According to GGA-PBEsol, TlCuSe2 [I-42d] (r2SCAN structure) (remark: its Fermi surface is small, so slight doping could change this greatly; it has a gap, or nearly one, in some functional, so may be no metal) has a resistivity–mean free path product for transport along a, constant-λ approximation of 395 ×10⁻¹⁶ Ω m², a ρλ along the c axis at constant λ of 409 ×10⁻¹⁶ Ω m² and a ρλ (constant λ, from direction-averaged σ) of 399 ×10⁻¹⁶ Ω m².

According to GGA-PBEsol, Ag2La [Imma, No. 74] (r2SCAN-relaxed structure, a < b < c) has a resistivity–mean free path product for transport along a, constant-λ approximation of 13.3 ×10⁻¹⁶ Ω m², a resistivity–mean free path product for transport along b, constant-λ approximation of 17.7 ×10⁻¹⁶ Ω m², a ρλ along the c axis at constant λ of 14.6 ×10⁻¹⁶ Ω m² and a ρλ (constant λ, from direction-averaged σ) of 15.0 ×10⁻¹⁶ Ω m².

At the GGA-PBEsol level, tantalum nitride [P-62m, No. 189] (structure optimized with r2SCAN) shows a resistivity–mean free path product for transport along a, constant-λ approximation of 33.2 ×10⁻¹⁶ Ω m², a ρλ along the c axis at constant λ of 36.5 ×10⁻¹⁶ Ω m² and a ρλ (constant λ, from direction-averaged σ) of 34.3 ×10⁻¹⁶ Ω m².

At the HSE level, Ti3LiS6 [P-3m1, No. 164] (structure optimized with r2SCAN) (remark: without dispersion, so weakly bound layers or chains may lie too far apart) shows a resistivity–mean free path product for transport along a, constant-λ approximation of 21.1 ×10⁻¹⁶ Ω m², a ρλ along the c axis at constant λ of 2520 ×10⁻¹⁶ Ω m² and a ρλ (constant λ, from direction-averaged σ) of 31.6 ×10⁻¹⁶ Ω m².

At the LAK level, Al3Ru2 [I4/mmm, No. 139] (remark: not checked against measurements) shows a resistivity–mean free path product for transport along a, constant-λ approximation of 13.9 ×10⁻¹⁶ Ω m², a ρλ along the c axis at constant λ of 31.8 ×10⁻¹⁶ Ω m² and a product of bulk resistivity and electron mean free path, averaged over current directions, with constant mean free path of 17.1 ×10⁻¹⁶ Ω m².

According to GGA-PBEsol, Al2Ni6Y3 [Im-3m, No. 229] (structure optimized with r2SCAN) has a ρ₀ × λ, isotropic constant electron mean free path of 25.8 ×10⁻¹⁶ Ω m².

At the r²SCAN + SOC level, Sn4RhLi [I4/mcm, No. 140] (structure optimized with r2SCAN) shows a resistivity–mean free path product for transport along a, constant-λ approximation of 58.4 ×10⁻¹⁶ Ω m², a ρλ along the c axis at constant λ of 19.4 ×10⁻¹⁶ Ω m² and a ρλ (constant λ, from direction-averaged σ) of 35.0 ×10⁻¹⁶ Ω m².

According to GGA-PBEsol, BiPb3Pt [P42/mnm, No. 136] (structure optimized with r2SCAN) (remark: without dispersion, so weakly bound layers or chains may lie too far apart) has a resistivity–mean free path product for transport along a, constant-λ approximation of 28.6 ×10⁻¹⁶ Ω m², a ρλ along the c axis at constant λ of 14.7 ×10⁻¹⁶ Ω m² and a ρλ (constant λ, from direction-averaged σ) of 21.8 ×10⁻¹⁶ Ω m².

According to r²SCAN, orthorhombic iridium monosilicide (remark: not checked against measurements; the lattice has imaginary phonons at 295 K in one or more functionals) has a resistivity–mean free path product for transport along a, constant-λ approximation of 66.6 ×10⁻¹⁶ Ω m², a resistivity–mean free path product for transport along b, constant-λ approximation of 8.17 ×10⁻¹⁶ Ω m², a ρλ along the c axis at constant λ of 24.9 ×10⁻¹⁶ Ω m² and a product of bulk resistivity and electron mean free path, averaged over current directions, with constant mean free path of 16.9 ×10⁻¹⁶ Ω m².

At the HSE level, AgHf [P4/nmm, No. 129] (structure optimized with r2SCAN) shows a resistivity–mean free path product for transport along a, constant-λ approximation of 12.7 ×10⁻¹⁶ Ω m², a ρλ along the c axis at constant λ of 22.7 ×10⁻¹⁶ Ω m² and a ρλ (constant λ, from direction-averaged σ) of 14.9 ×10⁻¹⁶ Ω m².

At the r²SCAN level, Bi5HfLa3 [P63/mcm, No. 193] (structure optimized with r2SCAN) (remark: without dispersion, so weakly bound layers or chains may lie too far apart) shows a resistivity–mean free path product for transport along a, constant-λ approximation of 82.4 ×10⁻¹⁶ Ω m², a ρλ along the c axis at constant λ of 21.0 ×10⁻¹⁶ Ω m² and a ρλ (constant λ, from direction-averaged σ) of 41.7 ×10⁻¹⁶ Ω m².

According to HSE, TaPd2 [Immm] (r2SCAN structure, axes a < b < c) has a resistivity–mean free path product for transport along a, constant-λ approximation of 7.41 ×10⁻¹⁶ Ω m², a resistivity–mean free path product for transport along b, constant-λ approximation of 8.20 ×10⁻¹⁶ Ω m², a ρλ along the c axis at constant λ of 18.7 ×10⁻¹⁶ Ω m² and a ρλ (constant λ, from direction-averaged σ) of 9.67 ×10⁻¹⁶ Ω m².